First-principles data

Compound	Space group	measured	Theory	Result
orthorhombic Y3MgIn2	Cmmm	-	r²SCAN	ħΩ_p 3.0 eV; root mean square electron velocity on the Fermi surface 0.41 ×10⁶ m/s; ħω_ln 12 meV; Allen–Dynes root-mean-square phonon frequency ω_2 15 meV; product λ⟨ω²⟩ of electron-phonon coupling strength and mean-square phonon energy 47 meV²; phonon energy at which the cumulative electron-phonon coupling λ(ω) reaches half its total 12 meV
tetragonal Mn3Co4Al	I4/mmm	-	GGA-PBEsol	plasma frequency of the majority-spin carriers 2.2 eV; majority-spin density of states at the Fermi level 0.46 per eV per atom; e–ph coupling parameter λ_maj of majority-spin electrons 0.21; spin-resolved λ_tr for the majority channel 0.22
hexagonal Ru	P63/mmc	Ru (hcp, P63/mmc): electron–phonon coupling constant 0.47	r²SCAN	ħΩ_p 8.5 eV; root mean square electron velocity on the Fermi surface 0.60 ×10⁶ m/s; spin-summed density of states at the Fermi energy 1.05 per eV per atom; electron-phonon interaction constant λ_el-ph 0.89; transport electron-phonon coupling constant 0.96; phonon energy at which the cumulative transport electron-phonon coupling reaches half its total 18 meV
Ir2ZrIn	I4/mmm	-	r²SCAN	Drude plasma frequency in the a direction 2.2 eV; ω_p (E ∥ c) 8.5 eV
orthorhombic TmRuGe	Pnma	-	r²SCAN	ħΩ_p 3.2 eV; root mean square electron velocity on the Fermi surface 0.30 ×10⁶ m/s; ħω_ln 13 meV; Allen–Dynes root-mean-square phonon frequency ω_2 16 meV; product λ⟨ω²⟩ of electron-phonon coupling strength and mean-square phonon energy 160 meV²; phonon energy at which the cumulative electron-phonon coupling λ(ω) reaches half its total 14 meV
Ta2CrB2	P4/mbm	-	r²SCAN	Drude plasma frequency in the a direction 2.3 eV; ω_p (E ∥ c) 2.7 eV
tetragonal Sr2Pd3CuGe4	P-4m2	-	r²SCAN	Drude plasma frequency in the a direction 5.0 eV; ω_p (E ∥ c) 4.7 eV
tetragonal TiTe4	P4/mcc	-	r²SCAN	ħΩ_p 2.0 eV; root mean square electron velocity on the Fermi surface 0.38 ×10⁶ m/s; spin-summed density of states at the Fermi energy 0.31 per eV per atom; electron-phonon interaction constant λ_el-ph 0.28; transport electron-phonon coupling constant 0.33; phonon energy at which the cumulative transport electron-phonon coupling reaches half its total 11 meV
TmCu2In	Fm-3m	-	r²SCAN	ħΩ_p 5.2 eV; root mean square electron velocity on the Fermi surface 0.72 ×10⁶ m/s; spin-summed density of states at the Fermi energy 0.35 per eV per atom; electron-phonon interaction constant λ_el-ph 0.35; transport electron-phonon coupling constant 0.37; phonon energy at which the cumulative transport electron-phonon coupling reaches half its total 10 meV
tetragonal Mg2IrAg2	I4/mmm	-	PBEsol + SOC	ħΩ_p 5.7 eV; root mean square electron velocity on the Fermi surface 0.83 ×10⁶ m/s; ħω_ln 10 meV; Allen–Dynes root-mean-square phonon frequency ω_2 16 meV; product λ⟨ω²⟩ of electron-phonon coupling strength and mean-square phonon energy 59 meV²; phonon energy at which the cumulative electron-phonon coupling λ(ω) reaches half its total 10 meV
trigonal Mo2C	P-31m	-	r²SCAN	Drude plasma frequency in the a direction 4.7 eV; ω_p (E ∥ c) 4.6 eV
tetragonal Sc5Sb4Te	I4/m	-	r²SCAN	ħΩ_p 3.2 eV; root mean square electron velocity on the Fermi surface 0.61 ×10⁶ m/s; ħω_ln 19 meV; Allen–Dynes root-mean-square phonon frequency ω_2 22 meV; product λ⟨ω²⟩ of electron-phonon coupling strength and mean-square phonon energy 67 meV²; phonon energy at which the cumulative electron-phonon coupling λ(ω) reaches half its total 24 meV
tetragonal TaRh2Zn	I4/mmm	-	PBEsol + SOC	ħΩ_p 4.9 eV; root mean square electron velocity on the Fermi surface 0.65 ×10⁶ m/s; ħω_ln 14 meV; Allen–Dynes root-mean-square phonon frequency ω_2 17 meV; product λ⟨ω²⟩ of electron-phonon coupling strength and mean-square phonon energy 69 meV²; phonon energy at which the cumulative electron-phonon coupling λ(ω) reaches half its total 16 meV
orthorhombic Zr3CuO	Cmcm	-	r²SCAN	ħΩ_p 3.1 eV; root mean square electron velocity on the Fermi surface 0.28 ×10⁶ m/s; spin-summed density of states at the Fermi energy 0.74 per eV per atom; electron-phonon interaction constant λ_el-ph 0.73; transport electron-phonon coupling constant 0.79; phonon energy at which the cumulative transport electron-phonon coupling reaches half its total 14 meV
Y3Ag4Ge4	Immm	-	r²SCAN	Drude plasma frequency in the a direction 3.8 eV; Drude plasma frequency along b 2.8 eV; ω_p (E ∥ c) 2.2 eV
TaSiAs	P4/nmm	-	PBEsol + SOC	Drude plasma frequency in the a direction 2.0 eV; ω_p (E ∥ c) 2.4 eV
orthorhombic Ti6Ge5	Ibam	-	r²SCAN	ħΩ_p 2.0 eV; root mean square electron velocity on the Fermi surface 0.16 ×10⁶ m/s; ħω_ln 20 meV; Allen–Dynes root-mean-square phonon frequency ω_2 22 meV; product λ⟨ω²⟩ of electron-phonon coupling strength and mean-square phonon energy 380 meV²; phonon energy at which the cumulative electron-phonon coupling λ(ω) reaches half its total 19 meV
SrPtIn2	Cmcm	-	PBEsol + SOC	ħΩ_p 4.0 eV; root mean square electron velocity on the Fermi surface 0.58 ×10⁶ m/s; spin-summed density of states at the Fermi energy 0.43 per eV per atom; electron-phonon interaction constant λ_el-ph 0.31; transport electron-phonon coupling constant 0.32; phonon energy at which the cumulative transport electron-phonon coupling reaches half its total 11 meV
beta-LiSn	I41/amd	-	PBEsol + SOC	Drude plasma frequency in the a direction 4.7 eV; ω_p (E ∥ c) 4.6 eV
FeB-type ZrSi	-	-	r²SCAN	ħΩ_p 2.8 eV; root mean square electron velocity on the Fermi surface 0.50 ×10⁶ m/s; ħω_ln 26 meV; Allen–Dynes root-mean-square phonon frequency ω_2 30 meV; product λ⟨ω²⟩ of electron-phonon coupling strength and mean-square phonon energy 140 meV²; phonon energy at which the cumulative electron-phonon coupling λ(ω) reaches half its total 23 meV
hexagonal Zr5ZnSb3	P63/mcm	-	PBEsol + SOC	Drude plasma frequency in the a direction 2.3 eV; ω_p (E ∥ c) 2.7 eV
hexagonal Ti4GeN3	P63/mmc	-	r²SCAN	ħΩ_p 4.3 eV; root mean square electron velocity on the Fermi surface 0.43 ×10⁶ m/s; ħω_ln 32 meV; Allen–Dynes root-mean-square phonon frequency ω_2 41 meV; product λ⟨ω²⟩ of electron-phonon coupling strength and mean-square phonon energy 920 meV²; phonon energy at which the cumulative electron-phonon coupling λ(ω) reaches half its total 30 meV
tetragonal ZrTe4	P4/mcc	-	PBEsol + SOC	Drude plasma frequency in the a direction 2.0 eV; ω_p (E ∥ c) 2.7 eV
CaGaSn	P63/mmc	-	r²SCAN	ħΩ_p 1.7 eV; root mean square electron velocity on the Fermi surface 0.55 ×10⁶ m/s; ħω_ln 12 meV; Allen–Dynes root-mean-square phonon frequency ω_2 15 meV; product λ⟨ω²⟩ of electron-phonon coupling strength and mean-square phonon energy 23 meV²; phonon energy at which the cumulative electron-phonon coupling λ(ω) reaches half its total 10 meV
orthorhombic NbW5	Cmmm	-	PBEsol + SOC	ħΩ_p 6.7 eV; root mean square electron velocity on the Fermi surface 0.83 ×10⁶ m/s; spin-summed density of states at the Fermi energy 0.39 per eV per atom; electron-phonon interaction constant λ_el-ph 0.21; transport electron-phonon coupling constant 0.20; phonon energy at which the cumulative transport electron-phonon coupling reaches half its total 21 meV
Pd3Tl2S2	R-3m	-	PBEsol + SOC	ħΩ_p 2.6 eV; root mean square electron velocity on the Fermi surface 0.35 ×10⁶ m/s; spin-summed density of states at the Fermi energy 0.42 per eV per atom; electron-phonon interaction constant λ_el-ph 0.35; transport electron-phonon coupling constant 0.37; phonon energy at which the cumulative transport electron-phonon coupling reaches half its total 9.2 meV
tetragonal V7Si	I4/mmm	-	r²SCAN	ħΩ_p 3.8 eV; root mean square electron velocity on the Fermi surface 0.22 ×10⁶ m/s; spin-summed density of states at the Fermi energy 1.47 per eV per atom; electron-phonon interaction constant λ_el-ph 1.27; transport electron-phonon coupling constant 1.27; phonon energy at which the cumulative transport electron-phonon coupling reaches half its total 21 meV
D024 TiPd3	P63/mmc	-	r²SCAN	Drude plasma frequency in the a direction 2.2 eV; ω_p (E ∥ c) 2.6 eV
orthorhombic Ca2Pt2Cd	Immm	-	PBEsol + SOC	ħΩ_p 4.6 eV; root mean square electron velocity on the Fermi surface 0.65 ×10⁶ m/s; spin-summed density of states at the Fermi energy 0.42 per eV per atom; electron-phonon interaction constant λ_el-ph 0.23; transport electron-phonon coupling constant 0.22; phonon energy at which the cumulative transport electron-phonon coupling reaches half its total 10 meV
tetragonal DyRu2Si2	I4/mmm	-	r²SCAN	Drude plasma frequency in the a direction 4.2 eV; ω_p (E ∥ c) 5.6 eV
cubic Y4PtGa12	Im-3m	-	PBEsol + SOC	ħΩ_p 3.2 eV; root mean square electron velocity on the Fermi surface 0.57 ×10⁶ m/s; ħω_ln 14 meV; Allen–Dynes root-mean-square phonon frequency ω_2 17 meV; product λ⟨ω²⟩ of electron-phonon coupling strength and mean-square phonon energy 81 meV²; phonon energy at which the cumulative electron-phonon coupling λ(ω) reaches half its total 15 meV
orthorhombic Ti3B4	Immm	-	r²SCAN	ħΩ_p 4.1 eV; root mean square electron velocity on the Fermi surface 0.46 ×10⁶ m/s; ħω_ln 45 meV; Allen–Dynes root-mean-square phonon frequency ω_2 53 meV; product λ⟨ω²⟩ of electron-phonon coupling strength and mean-square phonon energy 630 meV²; phonon energy at which the cumulative electron-phonon coupling λ(ω) reaches half its total 39 meV